{"formula": "chalcopyrite CdGeAs2", "sg": "I-42d", "case": "at 1 GPa", "xc": "PBEsol+D3", "atomic volume [Å³/atom]": 24.0}
{"formula": "Fr2HfH6", "sg": "P-3m1", "xc": "TASK", "calculated direct band gap [eV]": 3.814}
{"formula": "Sb4O2S2TeSe", "sg": "P-1, #2", "case": "P-1 order with 100% unlike pairs", "xc": "LC-ωPBE", "calculated VBM–CBM gap [eV]": 5.50}
{"formula": "BiIn5Au6", "sg": "R32, #155", "case": "+4.5% uniaxial strain along [1-100], other dimensions held", "xc": "OFR2", "calculated VBM–CBM gap [eV]": 0.00}
{"formula": "AgNCO", "sg": "Cmcm", "case": "at 4 GPa", "xc": "N12-SX", "calculated direct band gap [eV]": 2.966}
{"formula": "Ge3SeTe2", "sg": "Pmmn, #59", "case": "+2.4% uniaxial strain along [100], other dimensions held", "xc": "PET-OMat-S (machine-learned potential)", "total energy per atom referenced to zero strain [meV per atom]": 3.519, "uniaxial stress (tension positive) [GPa]": 1.792}
{"formula": "Cu2Pt3Rh2", "sg": "R3m, #160", "case": "at 4 GPa", "xc": "rMS-RPBEl", "D(E) averaged from about 0.2 eV below to about 0.2 eV above EF [states/eV per atom]": 1.200}
{"formula": "ZrRuSi", "sg": "Pnma", "xc": "r²SCAN", "formation energy per atom [eV/atom]": -0.99}
{"formula": "Cr3NbC4", "sg": "Pm-3m, #221", "case": "-1% biaxial strain in the (001) plane", "xc": "r²SCAN", "D(E) averaged from about 0.2 eV below to about 0.2 eV above EF [states/eV per atom]": 0.541, "near-EF spin polarization [%]": 78.05, "largest local spin magnetic moment μ_spin [Bohr magnetons]": 2.125}
{"formula": "In2Ga2BAs5", "sg": "R3m", "case": "-3% biaxial strain in the (0001) plane", "xc": "MACE-MPA-0 (machine-learned potential)", "atomic volume [Å³/atom]": 23.2}
{"formula": "NiCa2O4", "sg": "I4/mmm, #139", "case": "spins alternating (110) planes", "xc": "r²SCAN", "atomic volume [Å³/atom]": 11.4}
{"formula": "GeTe2", "sg": "I-42d, #122", "xc": "HSE06", "calculated VBM–CBM gap [eV]": 0.19, "expt.": "GeTe2 (phase not stated): optical gap = 0.81 eV (film, annealed at 160 °C, partly crystallised, Tauc plot)"}
{"formula": "PtNbTa", "sg": "Fmmm, #69", "xc": "HSE06", "D(E) averaged from about 0.2 eV below to about 0.2 eV above EF [states/eV per atom]": 0.570}
{"formula": "MgLi2SiTe4", "sg": "I-4, #82", "xc": "HSE12", "calculated VBM–CBM gap [eV]": 2.88}
{"formula": "ordered BeS0.2Te0.8", "sg": "Imm2, #44", "xc": "GW (G0W0 from r2SCAN)", "calculated VBM–CBM gap [eV]": 2.64}
{"formula": "Sn3Ni3Au", "sg": "Cm, #8", "xc": "PET-OMat-S (machine-learned potential)", "shear modulus (VRH average) [GPa]": 36.28, "Young's modulus E in the Hill approximation [GPa]": 97.45, "Poisson's ratio νH in the Hill approximation": 0.343, "longitudinal sound speed in the polycrystalline material [km/s]": 3.938, "transverse wave speed cT in a polycrystalline solid [km/s]": 1.925, "θD from elastic constants [K]": 247.2}
{"formula": "PbB2ZrO6", "sg": "R-3, #148", "xc": "PBEsol", "atomic volume [Å³/atom]": 12.3}
{"formula": "ordered Sn0.4Ge0.3Si0.3", "sg": "Imm2, #44", "case": "-1.5% biaxial strain in the (001) plane", "xc": "r²SCAN", "remark": "doubtful: the gap is so narrow that the bands may be crossed or inverted", "calculated direct band gap [eV]": 0.033}
{"formula": "Al2RuRh4Cr", "sg": "P4/mmm, #123", "xc": "r²SCAN", "atomic volume [Å³/atom]": 13.6}
{"formula": "GaIrCa2O6", "sg": "C2/m, #12", "xc": "LDA", "remark": "doubtful: it includes the strain energy of another functional's geometry", "formation energy per atom [eV/atom]": -2.45}
{"formula": "Ga2CS", "sg": "I-42d, #122", "case": "on the lattice of Al2CS", "xc": "HSE06", "calculated direct band gap [eV]": 2.473, "hole effective mass mh* harmonically averaged over directions [m0]": 0.357}
{"formula": "Ba2PbS3", "sg": "P-3m1", "xc": "TASK", "remark": "doubtful", "hole effective mass mh* harmonically averaged over directions [m0]": 1.049}
{"formula": "ordered FeSi0.25Ge0.75", "sg": "Cm, #8", "case": "spins ferromagnetic", "xc": "WC", "magnetic moment [μB/atom]": 0.65}
{"formula": "ordered MoSe0.75Te1.25", "case": "isolated sheet", "xc": "PBEsol", "calculated VBM–CBM gap [eV]": 0.00}